Simulation summary

tetragonal CdIn2GeAs4 [I-42m]
functional: HSEsol
calculated smallest valence-to-conduction band separation at the same k-point: 0.47 eV
calculated density: 5.69 g/cm^3
energy above the convex hull of competing phases: 6 meV per atom

B19 Mg0.5Cd0.5
functional: r2SCAN
calculated density: 5.44 g/cm^3
energy above the convex hull of competing phases: -19 meV per atom
E_coh per atom: 1.50 eV atom⁻¹
DOS(EF): 0.27 per eV per atom

triclinic Ti7Nb8C16Bi [P-1]
functional: PBEsol
enthalpy of formation: -0.52 eV atom⁻¹

orthorhombic Fe5Ir3 [Cmmm]
functional: r2SCAN
elongation of the equilibrium crystal habit: 1
ECS flatness: 1.02
weighted surface energy of the Wulff shape: 2.56 J/m2
ΔEf (5 nm particle): 0.092 eV atom⁻¹
Wulff crystal sphericity: 0.96

monoclinic BiCuO2 [P21/m]
functional: DD-r²SCANH with spin-orbit coupling
DD-r²SCANH direct–fundamental gap difference Eg,dir − Eg: 0.32 eV

Ba3CoO5 [I4/mcm], ion: Cu, by: interstitial, directions: 1
functional: a learned potential (on structures that it relaxed and DFT didn't)
lowest barrier to long-range interstitial Cu migration from a machine-learned interatomic potential: 0.84 eV

xenotime-type HoAsO4
functional: r2SCAN
calculated density: 6.53 g/cm^3
energy above the convex hull of competing phases: -302 meV per atom

tetragonal BaLa2ZnO5 [I4/mcm]
functional: r²SCAN+rVV10
rigidity modulus: 61 GPa
E-modulus: 158 GPa

cubic LiSr4B3N6 [Im-3m]
functional: r2SCAN
rigidity modulus: 43 GPa
E-modulus: 109 GPa

GdGaAl [P-6m2]
functional: r2SCAN
magnetization M: 0.00 μB/atom

Sr3IrZn3 [C2/m]
functional: r²SCAN+rVV10
enthalpy of formation: -0.26 eV atom⁻¹

CdI2-type SiS2 [P-3m1], (0001) surface
functional: rev-vdW-DF2
surface energy γ: 0.16 J/m2